DFT results

tetragonal BaTaP in P4/nmm by r²SCAN+rVV10 => volume-normalized absorption cross section of a small nanosphere in water (400–700 nm) 15 μm²/μm³, volume-normalized absorption cross section of a small nanosphere in water (700–1350 nm) 11 μm²/μm³
trigonal HfZr3In2C2 in P3m1 by r2SCAN => volume-normalized absorption cross section of a small nanosphere in water (400–700 nm) 15 μm²/μm³, volume-normalized absorption cross section of a small nanosphere in water (700–1350 nm) 5.4 μm²/μm³
hexagonal La3Al4Sn2 in P-62m by r2SCAN => volume-normalized absorption cross section of a small nanosphere in water (400–700 nm) 12 μm²/μm³, volume-normalized absorption cross section of a small nanosphere in water (700–1350 nm) 3.4 μm²/μm³
rhombohedral La2Au6Ga3 in R-3c by r2SCAN => volume-normalized absorption cross section of a small nanosphere in water (400–700 nm) 17 μm²/μm³, volume-normalized absorption cross section of a small nanosphere in water (700–1350 nm) 5.0 μm²/μm³
rhombohedral Cu3MgFe2O8 in R-3m by r²SCAN+U => volume-normalized absorption cross section of a small nanosphere in water (400–700 nm) 13 μm²/μm³, volume-normalized absorption cross section of a small nanosphere in water (700–1350 nm) 5.7 μm²/μm³
cubic MgAg2Al in Fm-3m by r2SCAN => volume-normalized absorption cross section of a small nanosphere in water (400–700 nm) 9.3 μm²/μm³, volume-normalized absorption cross section of a small nanosphere in water (700–1350 nm) 7.5 μm²/μm³
tetragonal Ca5Zn in P4/mmm by r2SCAN => volume-normalized absorption cross section of a small nanosphere in water (400–700 nm) 67 μm²/μm³, volume-normalized absorption cross section of a small nanosphere in water (700–1350 nm) 5.6 μm²/μm³
orthorhombic CaPtInSn in Amm2 by r2SCAN => volume-normalized absorption cross section of a small nanosphere in water (400–700 nm) 17 μm²/μm³, volume-normalized absorption cross section of a small nanosphere in water (700–1350 nm) 6.2 μm²/μm³
hexagonal MnPdCu6 in P-6m2 by r2SCAN => volume-normalized absorption cross section of a small nanosphere in water (400–700 nm) 18 μm²/μm³, volume-normalized absorption cross section of a small nanosphere in water (700–1350 nm) 5.0 μm²/μm³
tetragonal Mg2Bi in P4/nmm by r²SCAN+rVV10 => volume-normalized absorption cross section of a small nanosphere in water (400–700 nm) 13 μm²/μm³, volume-normalized absorption cross section of a small nanosphere in water (700–1350 nm) 8.3 μm²/μm³
CsCl-type USb by r²SCAN+rVV10 => volume-normalized absorption cross section of a small nanosphere in water (400–700 nm) 13 μm²/μm³, volume-normalized absorption cross section of a small nanosphere in water (700–1350 nm) 4.2 μm²/μm³
tetragonal LaNi2Cu4 in I4/mmm by r2SCAN => volume-normalized absorption cross section of a small nanosphere in water (400–700 nm) 17 μm²/μm³, volume-normalized absorption cross section of a small nanosphere in water (700–1350 nm) 5.0 μm²/μm³
Ru2TaIn in P4/mmm by r2SCAN => volume-normalized absorption cross section of a small nanosphere in water (400–700 nm) 7.3 μm²/μm³, volume-normalized absorption cross section of a small nanosphere in water (700–1350 nm) 2.4 μm²/μm³
orthorhombic Y3Ru2Si3 in Cmcm by r2SCAN => volume-normalized absorption cross section of a small nanosphere in water (400–700 nm) 14 μm²/μm³, volume-normalized absorption cross section of a small nanosphere in water (700–1350 nm) 5.8 μm²/μm³
hexagonal Tb2Co2I in P6_3/mmc by r2SCAN => volume-normalized absorption cross section of a small nanosphere in water (400–700 nm) 17 μm²/μm³, volume-normalized absorption cross section of a small nanosphere in water (700–1350 nm) 6.7 μm²/μm³
SrCaCu in Cmcm by r2SCAN => volume-normalized absorption cross section of a small nanosphere in water (400–700 nm) 54 μm²/μm³, volume-normalized absorption cross section of a small nanosphere in water (700–1350 nm) 6.7 μm²/μm³
La2Pt3InGa4 in P-4m2 by r2SCAN => volume-normalized absorption cross section of a small nanosphere in water (400–700 nm) 20 μm²/μm³, volume-normalized absorption cross section of a small nanosphere in water (700–1350 nm) 6.0 μm²/μm³
Y2Zn15Al2 in R-3m by r2SCAN => volume-normalized absorption cross section of a small nanosphere in water (400–700 nm) 7.6 μm²/μm³, volume-normalized absorption cross section of a small nanosphere in water (700–1350 nm) 3.3 μm²/μm³
monoclinic BaPd2BiAs in P2_1/m by r2SCAN => volume-normalized absorption cross section of a small nanosphere in water (400–700 nm) 27 μm²/μm³, volume-normalized absorption cross section of a small nanosphere in water (700–1350 nm) 6.8 μm²/μm³
tetragonal PrOsPO in P4/nmm by r2SCAN => volume-normalized absorption cross section of a small nanosphere in water (400–700 nm) 13 μm²/μm³, volume-normalized absorption cross section of a small nanosphere in water (700–1350 nm) 4.5 μm²/μm³
hexagonal Sr3PdGa3Ge2 in P-62m by r2SCAN => volume-normalized absorption cross section of a small nanosphere in water (400–700 nm) 17 μm²/μm³, volume-normalized absorption cross section of a small nanosphere in water (700–1350 nm) 4.7 μm²/μm³
Ni2B in Pnma by r2SCAN => volume-normalized absorption cross section of a small nanosphere in water (400–700 nm) 15 μm²/μm³, volume-normalized absorption cross section of a small nanosphere in water (700–1350 nm) 5.5 μm²/μm³
tetragonal Ti2Ni2In in P4_2/mnm by r2SCAN => volume-normalized absorption cross section of a small nanosphere in water (400–700 nm) 13 μm²/μm³, volume-normalized absorption cross section of a small nanosphere in water (700–1350 nm) 3.9 μm²/μm³
hexagonal ErAgSn in P6_3mc by r2SCAN => volume-normalized absorption cross section of a small nanosphere in water (400–700 nm) 13 μm²/μm³, volume-normalized absorption cross section of a small nanosphere in water (700–1350 nm) 2.7 μm²/μm³
tetragonal WPd6Cu in P4/mmm by r2SCAN => volume-normalized absorption cross section of a small nanosphere in water (400–700 nm) 9.2 μm²/μm³, volume-normalized absorption cross section of a small nanosphere in water (700–1350 nm) 2.4 μm²/μm³
tetragonal Ba3LaO4 in I4/mmm by r2SCAN => volume-normalized absorption cross section of a small nanosphere in water (400–700 nm) 3.8 μm²/μm³, volume-normalized absorption cross section of a small nanosphere in water (700–1350 nm) 37 μm²/μm³
full-Heusler ScPd2Sn by r2SCAN => volume-normalized absorption cross section of a small nanosphere in water (400–700 nm) 18 μm²/μm³, volume-normalized absorption cross section of a small nanosphere in water (700–1350 nm) 6.3 μm²/μm³
tetragonal NdIr2Si2 in I4/mmm by r2SCAN => volume-normalized absorption cross section of a small nanosphere in water (400–700 nm) 18 μm²/μm³, volume-normalized absorption cross section of a small nanosphere in water (700–1350 nm) 5.6 μm²/μm³
monoclinic Sr3Ag2Sn4 in C2/m by r2SCAN => volume-normalized absorption cross section of a small nanosphere in water (400–700 nm) 16 μm²/μm³, volume-normalized absorption cross section of a small nanosphere in water (700–1350 nm) 6.9 μm²/μm³
hexagonal InNb3S6 in P6_3/mcm by r2SCAN => volume-normalized absorption cross section of a small nanosphere in water (400–700 nm) 8.2 μm²/μm³, volume-normalized absorption cross section of a small nanosphere in water (700–1350 nm) 5.6 μm²/μm³
Y3ScRu4 in P4/mmm by r2SCAN => volume-normalized absorption cross section of a small nanosphere in water (400–700 nm) 18 μm²/μm³, volume-normalized absorption cross section of a small nanosphere in water (700–1350 nm) 8.7 μm²/μm³
orthorhombic YScAu6 in Pmm2 by r2SCAN => volume-normalized absorption cross section of a small nanosphere in water (400–700 nm) 23 μm²/μm³, volume-normalized absorption cross section of a small nanosphere in water (700–1350 nm) 5.4 μm²/μm³